First-principles data

| Crystal | Space group | Case | Theory | Result |
|---|---|---|---|---|
| ZrTaNb4N6 | #156 | neutral niobium vacancy defect (Vac_Nb) (site 2 of 4), simulation box of 48 atoms | DFT (r2SCAN) | near-Fermi-level density of states (DOS, window half-width ≈ 0.4 eV) 0.280 states/eV per atom |
| Ca3Ga4Si2 | - | (110)-oriented film, film thickness ~8 Å, plane indexed on the ordered lattice, Li replacing the outermost Ca atoms | DFT-PBEsol | average nearest-neighbor distance 2.582 angstrom; geometric thickness (center to center of the outermost atoms) 6.037 angstrom; minimum distance d_min from a substitution site to any atom in the rest of the slab 2.622 angstrom |